Simulation summary

Calculations on Al substituting for Ru at the coincidence interface of RuAl(110) with Si-terminated 3C-SiC(111) (one antisite atom per 1.64 nm², matched at 13:20 surface cells, rotated by 16.1°, SiC strained by 0.8% and -1.3%) with RPBE (remark: not checked against measurements; an idealized interface, with no sites tried inside the SiC) yield a solute segregation energy to the energetically preferred site from a substitutional site in bulk RuAl (negative if bound) of -0.50 eV. With r2SCAN meta-GGA, we obtain for Cl substituting for Al at the Σ5 (310)[001] symmetric tilt grain boundary in RuAl with the CsCl structure (one solute per 0.84 nm² of GB, occupying the Al site that is most compressed) (remark: not checked against measurements) an E_seg relative to a substitutional site in bulk RuAl (negative if bound) of -0.59 eV. With RPBE, we obtain for Mn substituting for Al at the metastable form of the coincidence interface of RuAl(110) with O-terminated α-quartz SiO2(0001) (one solute atom per 1.26 nm², with SiO₂ strained 1.1% and -1% to fit a 10:6 surface-cell match at 0° rotation) (remark: not checked against measurements; an idealized interface, with no sites tried inside the SiO2; the partner has distorted; the clean interface may be only metastable; the host has moments that may be an artifact; the interface was relaxed in a higher electronic state) a solute segregation energy to the energetically preferred site from a substitutional site in bulk RuAl (negative if bound) of 0.18 eV. Calculations on Si substituting for Ru at the coincidence interface of RuAl(110) with Ta-terminated WC-type TaN(0001) (substituting for Ru 1.5 Å from the interface plane, one solute atom per 1.51 nm², matched at 6:10 surface cells, rotated by 24.7°, TaN strained by 1.6% and -0.5%) with r2SCAN meta-GGA (remark: not checked against measurements; an idealized interface, with no sites tried inside the TaN; the solute has traded sites with a host atom; the solute relaxes over 1 Å off that site) yield an E_seg relative to a substitutional site in bulk RuAl (negative if bound) of -0.64 eV. Calculations on Si substituting for Ru at the RuAl(110)/Ti-terminated TiN(111) coincidence interface (substituting on the most compressed Ru site, one solute atom per 1.64 nm², matched at 13:21 surface cells, rotated by 11.3°, TiN strained by 1.7% and -1.2%) with r2SCAN meta-GGA (remark: not checked against measurements; an idealized interface, with no sites tried inside the TiN) yield an E_seg relative to a substitutional site in bulk RuAl (negative if bound) of 0.02 eV.